Simulation summary

Task: estimate the HSE06 result for tetragonal Ga<sub>2</sub>NAs [P-4m2, tetragonal].
Answer: calculated minimum direct band gap 0.572 eV

Task: estimate the r2SCAN result for monoclinic InAl<sub>3</sub>Ga<sub>3</sub>P<sub>4</sub>Sb<sub>3</sub> [Cm, monoclinic] ((001)-plane biaxial strain: +3%, cell clamped out of plane).
Answer: strain energy 20.76 meV per atom and mean biaxial stress (tension positive) 4.238 GPa

Q: What does SOGGA11 give for Pb3GeSe4 [R-3m]?
A: The average volume per atom is 26.2 Å^3/atom.

Q: What does GFN1-xTB (tight binding) give for tetragonal GeSi<sub>2</sub> [I-4m2, tetragonal] (ε<sub>biax</sub> = -2% in the (001) plane)?
A: The average volume per atom is 22.3 Å^3/atom.

Q: What does PBEsol+DMFT give for hexagonal ZrNi<sub>2</sub>Zn<sub>3</sub> [P6/mmm, hexagonal]?
A: The long-time d-shell moment in the paramagnet (maximum over sites) is 0.065 μB, the largest instantaneous d-electron local moment is 0.965 μB and the quasiparticle mass enhancement is 1.149.

Task: estimate the PET-OMat-S+D3(BJ) (machine-learned potential) result for tetragonal InGa<sub>2</sub>AlP<sub>4</sub> [I-4, tetragonal] (remark: without LO-TO splitting).
Answer: highest phonon wavenumber at q = 0 (without LO–TO splitting) 426 cm^-1

Task: estimate the r2SCAN result for orthorhombic B<sub>3</sub>NP<sub>2</sub> [Imm2, orthorhombic] (+3% uniaxial deformation along [010]).
Answer: strain energy 12.58 meV per atom and uniaxial stress (tension positive) 13.86 GPa

Task: estimate the SCAN result for cubic BaAsO<sub>3</sub> [Fm-3m, cubic] (remark: doubtful: it includes the strain energy of another functional's geometry).
Answer: enthalpy of formation -2.11 eV per atom

Q: What does PET-OMat-S (machine-learned potential) give for tetragonal BaAgAu<sub>2</sub>Ga [I-4m2, tetragonal] (remark: without LO-TO splitting)?
A: The highest phonon wavenumber at q = 0 (without LO–TO splitting) is 131 cm^-1.

Task: estimate the LDA result for tetragonal Ru<sub>2</sub>Cu [I4/mmm, tetragonal].
Answer: calculated E<sub>g</sub> 0.00 eV

Experiment gives unstrained GeO2 (rutile, P42/mnm) a highest zone-centre phonon of 870 cm⁻¹ (B2g Raman).
Task: estimate the PBEsol result for α-cristobalite GeO2 [P41212] (-1.5% biaxial strain in the (100) plane) (remark: without LO-TO splitting).
Answer: highest phonon wavenumber at q = 0 (without LO–TO splitting) 909 cm^-1

Q: What does SevenNet-l3i5+D3(BJ) (machine-learned potential) give for orthorhombic Ca<sub>4</sub>MgS<sub>5</sub> [Immm, orthorhombic]?
A: The enthalpy of formation is -2.16 eV per atom.

Q: What does PBEsol+SOC give for tetragonal NbFePtPd [I-4m2, tetragonal]?
A: The net magnetic moment μ is 0.47 μB/atom.

Task: estimate the r2SCAN result for cubic MoNiAl<sub>2</sub> [Fm-3m, cubic] (ε<sub>biax</sub> = +2% in the (001) plane).
Answer: wavenumber of the lowest-lying optical phonon at the Brillouin zone centre (negative if imaginary) 175.2 cm^-1

Task: estimate the vdW-DF3-opt1 result for trigonal TlSiS<sub>3</sub> [P-31m, trigonal] ((0001)-plane biaxial strain: +1.5%, cell clamped out of plane).
Answer: wavenumber of the lowest-lying optical phonon at the Brillouin zone centre (negative if imaginary) 25.57 cm^-1

Task: estimate the rVV10 result for 2H graphite (C) (shear strain of +3.6% between the [11-20] and [0001] directions).
Answer: wavenumber of the lowest-lying optical phonon at the Brillouin zone centre (negative if imaginary) 43.60 cm^-1